According to DFT (PBEsol), In2Al5As4P3 [R3m] (under biaxial strain of -1% in the (0001) plane) (remark: without LO-TO splitting) has a maximum zone-center phonon frequency (no LO-TO splitting) of 444 cm^-1.